DFT results

* InP (110) surface, bare before adsorption, with 2.7 × 10¹⁴ F atoms/cm² adsorbed, simulation cell with a 1.47 nm² cross-section parallel to the surface: r2SCAN+rVV10 (remark: a rebuilt layer, which a real surface needn't reach; from a provisional projection) mean In–P back-bond ICOHP on the unmodified surface (bonds that stay intact, surface In later lifted and bonded to 1 added F) -4.55 eV, ⟨ICOHP⟩ of intact In–P back bonds after modification (lifted surface In carrying 1 added F) -1.70 eV